Computed values

crystal & system & functional & remark & result \\
\hline
gaseous CoH(CO)2 & name: dicarbonylhydridocobalt & binary-encounter-Bethe (BEB) theory on Hartree-Fock orbitals with an ωB97M-V threshold & not checked against measurements; its ionization threshold is unsure; Hartree-Fock's electronic state may differ from DFT's & rate coefficient for ionization by electron impact (Maxwell–Boltzmann distribution, k_BT_e = 2 eV) 2.2e-16 m³/s; rate coefficient for ionization by electron impact (Maxwell–Boltzmann distribution, k_BT_e = 3 eV) 1.5e-15 m³/s; rate coefficient for ionization by electron impact (Maxwell–Boltzmann distribution, k_BT_e = 5 eV) 8.9e-15 m³/s; rate coefficient for ionization by electron impact (Maxwell–Boltzmann distribution, k_BT_e = 10 eV) 4.7e-14 m³/s \\
adsorbed SiHCH3 on W(110) & - & optB88-vdW//rev-vdW-DF2 & the same calculation in rev-vdW-DF2 missed its lab check; some starts fell apart, so it may be short-lived & ΔE_form with CH4, SiH4 and H2 gases as the energy reference -1.68 eV \\
AlN(0001), with NH2 on three in four of the top Al atoms and NH3 on the rest, carrying the product of Mo(CO)6 → Mo(CO)5* + CO & reaction Mo(CO)5* + H2 → Mo(CO)4(H2)* + CO, surface cell area 1.00 nm² & r2SCAN+rVV10 & the polar slab has an unscreened field; the saddle may be that of another motion & d_TS(Mo–H) of the bond formed in the reaction 3.05 angstrom; d_TS(Mo–C) of the bond cleaved in the reaction 4.31 angstrom; lower limit of the transition-state imaginary frequency 56 1/cm \\
baddeleyite-type hafnium(IV) oxide & Hf-site Zr (ZrHf), charge state 0, defect concentration 1×10²⁰ cm⁻³, orientational average & r2SCAN + T-matrix and Boltzmann transport & this method missed its lab check; the host's anharmonic force constants fit less well than usual & κ_L (300 K, defect mass perturbation only) 12.6 W/m·K; lattice thermal conductivity κ_L at room temperature including only the force-constant perturbation of the defect 13.0 W/m·K \\